First-principles data

formula & symmetry & method & energy of formation [eV/atom] \\
\hline
Zr2ZnIn3 & Cmmm, No. 65 & r2SCAN+rVV10 & -0.41 \\
ZrPt6Ga & P4/mmm, No. 123 & r2SCAN meta-GGA & -0.81 \\